* bare Ru(0001), C atom (in C10H9Ru; bonded to H and 2 C, and to 2 Ru of the surface; one of 2 alike) of reacted RuCp2 (split into C10H9Ru (on Ru) and H (on Ru)), coverage 0.99 per nm²: r2SCAN ΔSCF on r2SCAN+rVV10 geometries (remark: its lab check passed, but had no case like this; other products may be lower) binding energy of the C 1s photoemission line (zero at the Fermi level, calibrated using one measured line) 284.55 eV